ZrVC2 in R-3m, -2.4% uniaxial strain along [11-20] by DFT (r2SCAN) => calculated band gap 0.0 eV
GaAlN2 in Pmc21 by optB88-vdW => calculated band gap 2.9 eV
ordered Sn₀.₂₅Si₀.₇₅O₂ in R3m by hybrid DFT (HSE06) => calculated band gap 5.0 eV
NbPtS₂Se₂ in P3m1 by PBE+D3(BJ) => calculated band gap 0.0 eV